DFT results

At the optB88-vdW//rev-vdW-DF2 level, *AlH2Br → *AlHBr + *H over Mo(110) (remark: the same calculation in rev-vdW-DF2 missed its lab check) shows an activation barrier from the adsorbed reactant of 0.04 eV and an energy of the transition state relative to the gas-phase reactant of -3.01 eV. At the rev-vdW-DF2 level, *HCOOH → *HCOO + *H over Ru(10-11) (remark: this method missed its lab check) shows an activation barrier from the adsorbed reactant of 0.43 eV and an energy of the transition state relative to the gas-phase reactant of -0.65 eV.